SrO2 (C2/c), holes by HSE06 + SOC => thermoelectric power at 300 K and a carrier density of 1e+18 cm⁻³ 768 μV/K, thermoelectric power at 300 K and a carrier density of 1e+19 cm⁻³ 570 μV/K, thermoelectric power at 300 K and a carrier density of 1e+20 cm⁻³ 375 μV/K, thermoelectric power at 300 K and a carrier density of 1e+21 cm⁻³ 198 μV/K